Calculated properties

1. gas-phase SiF(SH) fragmentation yielding SiF and SH: B2GP-PLYP-D3(BJ)//ωB97X-D3(BJ) (remark: not checked against measurements) bond strength (BDE, 0 K) 3.68 eV
2. gas-phase reaction Zr2Cl8 → 2 ZrCl4: PBE0-D3(BJ) (remark: not checked against measurements) enthalpy of dissociation at 298 K 39.1 kJ mol⁻¹, entropy change on reaction at a temperature of 298 K and a pressure of 1 bar 151 J/(mol K)
3. breaking of the Si–H bond in SiF$_3$-H by aqueous HF$_2$⁻, 3 extra explicit H2O, [etchant] = 1 M, associative alternative to the lowest pathway found: LC-ωPBE-D3(BJ)/SMD//B3LYP-D4 (remark: this method missed its lab check; rough, as a constrained structure stands in for a saddle) Gibbs free energy of activation ΔG‡ at 25 °C for the greatest climb from the reactants or any previously reached minimum 32.9 kJ mol⁻¹
4. a-InGaZnO$_4$ (cooling rate 3 K/ps), O atom (bonded to 2 In and 1 Ga; 2.53 Å from the defect) at interstitial H (charge -1; as a hydroxyl; nearest metals Ga at 2.3 Å, Ga at 2.5 Å, In at 2.7 Å, In at 2.9 Å and Ga at 2.9 Å): r2SCAN (remark: not checked against measurements; a learned potential made the glass; it may ionize in a larger cell; metals trap two of the electrons, and in HSE06 such forms are almost never as stable as charge +1; includes a lasting rearrangement of the glass; without the cell's charged background, about 0.2 eV higher per unit of positive charge; with the core hole its sign may differ) initial-state chemical shift of the O 1s binding energy from its mean in the defect-free film -0.18 eV, initial-state chemical shift of the O 1s XPS binding energy from the same atom's defect-free value -0.08 eV